[PBE0-1/3] Na₅LiSb₂ [P4/mmm, tetragonal] (remark: doubtful: it includes the strain energy of another functional's geometry): ΔH_mix relative to Li₃Sb (Fm3̄m) and Na₃Sb (Fm3̄m) = 61.14 meV/atom
[r2SCAN] NaLi₂Sb [Fm3̄m, cubic]: ΔH_mix relative to Li₃Sb (Fm3̄m) and Na₃Sb (Fm3̄m) = -27.39 meV/atom